Computed values

Li+Al co-substituted rocksalt ZnO (cation-site fractions: 16.7% Li, 16.7% Al), zero stress, one Zn₃₂Li₈Al₈O₄₈ special quasirandom structure (SQS) by HSE06 on r2SCAN+rVV10 geometries (remark: not checked against measurements) → valence-band maximum relative to that of the wurtzite phase, aligned at the anions -0.30 eV, CBM offset from the wurtzite phase with alignment at the anions 0.56 eV
zinc blende AlN co-doped with 12.5% Sr and 12.5% Si on the cation sites, zero stress, one Al₃₆Sr₆Si₆N₄₈ special quasirandom structure (SQS) by HSE06 on r2SCAN+rVV10 geometries (remark: not checked against measurements) → valence-band maximum relative to that of the wurtzite phase, aligned at the anions -0.25 eV, CBM offset from the wurtzite phase with alignment at the anions -0.25 eV